DFT results

Crystal & Space group & Case & Theory & Remark & Specific surface energy [J/m^2] \\
\hline
trigonal MgZrSb$_{2}$(10-10) surface & P-3m1 & slab thickness = 14.1 Å & r2SCAN+SOC & doubtful: it includes the strain energy of another functional's geometry & 0.80 \\
orthorhombic Mg$_{3}$ZrAu$_{2}$(110) surface & Pmc2$_{1}$ & slab thickness = 4.0 Å & HISS & doubtful: it includes the strain energy of another functional's geometry & 1.21 \\
tetragonal Co$_{3}$Si(100) surface & I4/mmm & slab thickness = 7.1 Å & BLYP & doubtful: it includes the strain energy of another functional's geometry & 1.82 \\
ZrIr2Si & Cmcm & (001) surface, 3.4 Å film & r²SCAN & - & 3.20 \\